We ran rev-vdW-DF2 on an adsorbed F atom on the Ru(10-11) surface (1.5 F atoms/nm², most stable site) and found that its largest shift in a host atom's position is 0.04 Å and its elastic energy of the host crystal is 0.04 eV.